First-principles data

With r²SCAN, we obtain for VRuAs (F-43m) a density of 7.93 g/cm³, an energy above competing phases of -1 meV/atom and a cohesive energy of 5.08 eV/atom.
Calculations on Cd₂SiTe₄ (I-4) with r2SCAN+rVV10 yield a density of 5.61 g/cm³, an energy above competing phases of 0 meV/atom and a cohesive energy of 2.83 eV/atom.
In experiments on SrZrO3 (Pnma), the density is 5.48 g/cm³. With r²SCAN, we obtain for SrZrO₃ (strontium zirconate) (P4mm) a density of 5.27 g/cm³ and an energy above competing phases of 39 meV/atom.
With r2SCAN+rVV10, we obtain for CaAlGe (P-6m2) a density of 3.42 g/cm³, a cohesive energy of 3.87 eV/atom and a states at Fermi level of 0.322 per eV per atom.
With r²SCAN, we obtain for LiGaTiS₄ (I-4) a density of 2.64 g/cm³, an energy above competing phases of 125 meV/atom and a cohesive energy of 4.19 eV/atom.
Calculations on RbKTeSe₂ (Cm) with r²SCAN yield a density of 4.02 g/cm³, an energy above competing phases of 28 meV/atom and a cohesive energy of 2.74 eV/atom.
Calculations on ZrCu₂ (I4/mmm) with PBE yield a density of 7.74 g/cm³, an energy above competing phases of 50 meV/atom, a cohesive energy of 4.55 eV/atom and a states at Fermi level of 0.43 per eV per atom.
When LaBr3 (P63/m) is measured, the density is 5.07 g/cm³ and the cohesive energy is 4.32 eV per atom (heats of formation). With r2SCAN+rVV10, we obtain for hexagonal LaBr3 (P63/m) a density of 5.08 g/cm³, an energy above competing phases of -267 meV/atom and a cohesive energy of 4.47 eV/atom.